r²SCAN molecular dynamics run on molybdenum (100) (clean starting surface, added fluorine coverage 5.1 nm⁻²), recoil ejection of Mo from the surface, surface-normal outward recoil, E_r = 7.082 eV, Mo with 9 Mo-Mo / 1 Mo-F bonds to the surface, 1.48 Å below the topmost atom, lateral cell 0.79 nm², 0 K, one trajectory finished: restoring force F acting on the recoiling Mo atom at 178.55 fs = 0.48 eV/Å, restoring force F acting on the recoiling Mo atom at 230.73 fs = 0.27 eV/Å